DFT results

AlVO4 (C2/m, no. 12) by r²SCAN → density 2.51 g/cm³, energy above competing phases 27 meV/atom, cohesive energy 6.10 eV/atom
IrCuBe2 (P4/mmm, no. 123) by r²SCAN → volume 10 Å³/atom
ZrBr2 (R3m, no. 160) by rev-vdW-DF2 → net moment 0.0 μB/atom
ZrNI (Ama2) by r²SCAN+rVV10 → volume 25 Å³/atom